{"formula": "ordered HgS₀.₅Se₀.₅(11-20)", "sg": "P3m1", "case": "t_film = 8.7 Å", "xc": "PBE+D4", "remark": "doubtful: it includes the strain energy of another functional's geometry", "surface energy [J/m^2]": 0.27}